Computed values

DFT-r2SCAN gives Lu3Os4Si13 (Pm-3n) a magnitude of CQ(Os) of 63.6 MHz and a highest-frequency Os NQR line of 31.8 MHz. DFT-r2SCAN gives Ca₈Cu₂Au (Cm) a magnitude of CQ(Au) of 126 MHz and a highest-frequency Au NQR line of 63.4 MHz. DFT-r2SCAN gives CaIrGaAl (Cmc2₁) a magnitude of CQ(Ir) of 291 MHz and a highest-frequency Ir NQR line of 146 MHz. DFT-r2SCAN predicts that IrCuGa (P6̄m2) has a magnitude of CQ(Cu) of 0.220 MHz and a highest-frequency Cu NQR line of 0.110 MHz. r²SCAN+rVV10 gives Sr₆GeN₂ (C2/m) a magnitude of CQ(N) of 0.631 MHz and a highest-frequency N NQR line of 0.530 MHz. DFT-r2SCAN predicts that Ni2Au2Zn3 (C2/m) has a magnitude of CQ(Au) of 115 MHz and a highest-frequency Au NQR line of 57.6 MHz. DFT-r2SCAN predicts that SrIrIn₃Ga (Pmma) has a magnitude of CQ(Ir) of 58.9 MHz and a highest-frequency Ir NQR line of 32.5 MHz. r²SCAN+rVV10 gives LaAu₃Te₃ (R3̄) a magnitude of CQ(Au) of 259 MHz and a highest-frequency Au NQR line of 138 MHz. DFT-r2SCAN gives SrIrGe (P63/mmc) a magnitude of CQ(Ir) of 263 MHz and a highest-frequency Ir NQR line of 131 MHz. DFT-r2SCAN predicts that LaAuZnGa2 (I-4m2) has a magnitude of CQ(Au) of 128 MHz and a highest-frequency Au NQR line of 64.0 MHz. r²SCAN+rVV10 gives Rb₂HgTe₂ (Ibam) a magnitude of CQ(Hg) of 25.7 MHz and a highest-frequency Hg NQR line of 13.3 MHz. DFT-r2SCAN predicts that Sr2Au2Sn (C2/c) has a magnitude of CQ(Au) of 535 MHz and a highest-frequency Au NQR line of 272 MHz. DFT-r2SCAN gives CuAuO₂ (R3̄m) a magnitude of CQ(Au) of 325 MHz and a highest-frequency Au NQR line of 163 MHz. DFT-r2SCAN gives Zr₄AuGe (P4/mcc) a magnitude of CQ(Au) of 126 MHz and a highest-frequency Au NQR line of 63.0 MHz. DFT-r2SCAN predicts that TiTaIrPt (I-4m2) has a magnitude of CQ(Ta) of 158 MHz, a highest-frequency Ta NQR line of 33.8 MHz, a zz component of the Ir electric-field-gradient tensor in its principal axis system of -6.03 ×10²¹ V/m², an EFG asymmetry parameter η at the Ir site of 0.00, a magnitude of CQ(Ir) of 119 MHz and a highest-frequency Ir NQR line of 59.5 MHz. DFT-r2SCAN predicts that Ba₂NiAu (Amm2) has a magnitude of CQ(Au) of 270 MHz and a highest-frequency Au NQR line of 152 MHz. r²SCAN+rVV10 predicts that Cs₂Au₂ThSe₄ (C2/m) has a magnitude of CQ(Au) of 421 MHz and a highest-frequency Au NQR line of 212 MHz. DFT-r2SCAN predicts that La₂Ir₂Cu (C2/c) has a magnitude of CQ(Ir) of 754 MHz and a highest-frequency Ir NQR line of 417 MHz. DFT-r2SCAN gives LaIr₂PdAl₄ (R3̄m) a magnitude of CQ(Ir) of 59.2 MHz and a highest-frequency Ir NQR line of 29.6 MHz. r²SCAN+rVV10 gives Cu₂HgGeTe₂Se₂ (C2) a magnitude of CQ(Hg) of 66.8 MHz, a highest-frequency Hg NQR line of 34.1 MHz and an EFG asymmetry parameter η at the Ge site of 0.19. DFT-r2SCAN gives La₂Rh₃IrSi₄ (P4̄m2) a magnitude of CQ(Ir) of 141 MHz and a highest-frequency Ir NQR line of 70.3 MHz.